[rev-vdW-DF2//r²SCAN+rVV10] silanol-terminated alpha-cristobalite SiO2 (101) surface, 4.9 OH nm⁻², all single silanols, etch step (*O)3Si(OH) + HF(g) + HF(g) → (*O)3SiF + HF(g) + H2O(g) (HF replacing OH, with a second HF as the proton's relay), 1.63 nm² slab cell (remark: r2SCAN+rVV10 missed its lab check on barriers): intrinsic activation energy (relative to the adsorbed reactant) = 0.78 eV, transition-state energy vs. reactants at infinite separation = -0.32 eV, activation energy of the reverse reaction, measured from the adsorbed products = 1.30 eV, overall barrier height with desorption, max(Ej − Ei) for state j after state i = 1.32 eV
[r²SCAN+rVV10] bare Pt(111) slab, reaction Mo(cht)(CO)3 → C10H7MoO3* + H* (by C-H scission; Mo(cht)(CO)3 = tricarbonyl(cycloheptatriene)molybdenum), in-plane cell area 1.07 nm² (remark: this method missed its lab check on barriers; a lower, reacted state exists; crowded by its periodic images; its electronic state is in doubt; the adsorbed molecule has a nearly broken bond): Ea from the adsorbed state = 1.17 eV
[RPBE//r²SCAN+rVV10] clean (100) surface of TiN, reaction Mo(cht)(CO)3 → Mo(cht)(CO)2* + CO* (Mo(cht)(CO)3 = tricarbonyl(cycloheptatriene)molybdenum), in-plane cell area 1.16 nm² (remark: r2SCAN+rVV10 missed its lab check on barriers; the adsorbed molecule has a nearly broken bond): Ea from the adsorbed state = 0.91 eV
[ωB97M-V//r²SCAN+rVV10] Si0.5Ge0.5(100)-(2×1) surface, each dimer atom capped by one H, etch step (*Ge)GeF3 + HF(g) + H2O(g) → *GeH + GeF4(g) + H2O(g) (HF breaking the last Ge-Ge back bond, with H2O as the proton's relay; once the site has reacted with 2 HF), 1.22 nm² slab cell (remark: r2SCAN+rVV10 missed its lab check on barriers; one random arrangement of the alloy): intrinsic activation energy (relative to the adsorbed reactant) = 2.46 eV, transition-state energy vs. reactants at infinite separation = 1.52 eV, activation energy of the reverse reaction, measured from the adsorbed products = 1.12 eV
[RPBE//r²SCAN+rVV10] Si(111) with H termination away from the reaction site, reaction Ge2H6(g) → Ge2H5* + H* (dissociative adsorption) at two neighbouring top atoms (bare Si and bare Si), in-plane supercell area 1.15 nm² (remark: r2SCAN+rVV10 missed its lab check on barriers): activation barrier from the adsorbed state = 0.14 eV, saddle-point energy relative to the separated reactants = 0.13 eV, reverse reaction barrier = 2.24 eV
[RPBE//r²SCAN+rVV10] Ru(0001) with a terrace F coverage of 1.0 nm⁻², etch step *RuO2F + *F → RuO2F2(g) (the Ru is an adatom, and takes F from the terrace), 1.01 nm² slab cell (remark: not checked against measurements; a higher saddle may lie on the way): activation energy = 0.23 eV, overall barrier height with desorption, max(Ej − Ei) for state j after state i = 3.24 eV
[rev-vdW-DF2//r²SCAN+rVV10] amorphous Si3N4 with 4.3×10¹⁴ cm⁻² NH2 and 4.3×10¹⁴ cm⁻² NH, reaction N-H* + Ru(EtCp)2 → N-Ru(EtCp)* + EtCpH (Ru(EtCp)2 = bis(ethylcyclopentadienyl)ruthenium) at a full inhibitor layer of HCOOH (bound by HCOOH + NH2* → CHO2* + NH3; 4.3 per nm²), less one molecule per cell,, in-plane cell area 1.16 nm² (remark: not checked against measurements; an unconfirmed saddle; crowded by its periodic images; its edge-sharing tetrahedra may be unusually reactive; one patch of a glass that a learned potential made; the slab has a lower form): Ea from the adsorbed state = 2.97 eV
[r²SCAN+rVV10] bare Mo(110), reaction Ru(EtCp)2 → C14H17Ru* + H* (by C-H scission; Ru(EtCp)2 = bis(ethylcyclopentadienyl)ruthenium), 1.12 nm² cell (remark: this method missed its lab check on barriers; crowded by its periodic images; the adsorbed molecule has a nearly broken bond): Ea from the adsorbed state = 0.31 eV
[ωB97M-V//r²SCAN+rVV10] amorphous Al2O3 film surface with an areal OH density of 7.2/nm², reaction InMe3 → InC2H6* + CH3* (InMe3 = trimethylindium), in-plane cell area 1.11 nm² (remark: r2SCAN+rVV10 missed its lab check on barriers; includes a surface proton's move; one patch of a glass that a learned potential made; the slab has a lower form): Ea from the adsorbed state = 0.42 eV
[HSE06-D3(BJ)//r²SCAN+rVV10] amorphous AlOF, ligand transfer F* + SiCl2(CH3)2 → Cl* + SiFCl(CH3)2, which hands Cl to a top Al atom (originally bonded to 4 F and 2 O), 1.39 nm² cell (remark: r2SCAN+rVV10 missed its lab check on barriers; a higher saddle may lie on the way; one site of one small amorphous model; the barrier may be largely the molecule's release from another site; the starting site has a lower form): intrinsic activation energy (relative to the adsorbed reactant) = 1.32 eV, transition-state energy vs. reactants at infinite separation = 0.42 eV, activation energy of the reverse reaction, measured from the adsorbed products = 1.77 eV, overall barrier height with desorption, max(Ej − Ei) for state j after state i = 1.32 eV
[RPBE//r²SCAN+rVV10] slab of Ge(110) whose top-layer atoms are each capped with one H, etch step (*Ge)(*GeH)2GeH + HF(g) + HF(g) → (*Ge)(*GeH)2GeF + HF(g) + H2(g) (HF replacing H, with a second HF as the proton's relay), A_cell = 1.36 nm² (remark: r2SCAN+rVV10 missed its lab check on barriers): energy barrier from the adsorbed reactants to the transition state = 1.31 eV, relative TS energy (separated reactants = 0) = 1.13 eV, activation energy of the reverse reaction starting from the adsorbed products = 1.67 eV
[HSE06-D3(BJ)//r²SCAN+rVV10] amorphous HfO2 film surface with an areal OH density of 6.7/nm², reaction [C4H10O3P]H* + Hf(OtBu)4 → [C4H10O3P]Hf(OtBu)3* + tBuOH (Hf(OtBu)4 = tetrakis(tert-butoxo)hafnium) at a full inhibitor layer of butylphosphonic acid (bound by BuPO3H2 + OH* → PC4H10O3* + H2O; 3.3 per nm²), in-plane cell area 1.19 nm² (remark: not checked against measurements; crowded by its periodic images; one patch of a glass that a learned potential made): Ea from the adsorbed state = 1.37 eV
[rev-vdW-DF2//r²SCAN+rVV10] a-MoO3 with 4.1 OH/nm² (Mo native oxide model), reaction H2 → H* + H*, in-plane cell area 1.46 nm² (remark: r2SCAN+rVV10 missed its lab check on barriers; one patch of a glass that a learned potential made): Ea from the adsorbed state = 1.60 eV, ETS − E(separated reactants) = 1.48 eV
[RPBE//r²SCAN+rVV10] unpassivated Cu(111) surface, reaction SiH2Cl2 → SiH2Cl* + Cl* (dissociative adsorption), in-plane supercell area 0.88 nm² (remark: r2SCAN+rVV10 missed its lab check on barriers): activation barrier from the adsorbed state = 0.54 eV, saddle-point energy relative to the separated reactants = 1.12 eV, reverse reaction barrier = 0.75 eV, energetic span δE, max(Ej − Ei) with state j after state i = 1.12 eV
[rev-vdW-DF2//r²SCAN+rVV10] amorphous TiO2 film surface with an areal OH density of 4.1/nm², reaction O-H* + Ru(dmpd)2 → O-Ru(dmpd)* + Hdmpd (Ru(dmpd)2 = bis(2,4-dimethylpentadienyl)ruthenium), in-plane cell area 1.46 nm² (remark: r2SCAN+rVV10 missed its lab check on barriers; one patch of a glass that a learned potential made): Ea from the adsorbed state = 0.66 eV, ETS − E(separated reactants) = -0.45 eV
[HSE06-D3(BJ)//r²SCAN+rVV10 with a CCSD(T) cluster correction] H-covered Si(001)-2×1, reaction H* + H* → H2(g) (recombinative desorption) at neighbouring atoms of two dimers in one row (Si-H and C-H), in-plane supercell area 2.36 nm² (remark: r2SCAN+rVV10 missed its lab check on barriers): activation energy = 3.36 eV
[r²SCAN+rVV10] bare W(110), reaction C2H5S* → C2H5* + S* at a full inhibitor layer of ethanethiol (bound by EtSH → C2H5S* + ½ H2; 6.1 per nm²), 1.48 nm² cell (remark: this method missed its lab check on layers' densities and losses; other bonds change too): activation barrier = 0.48 eV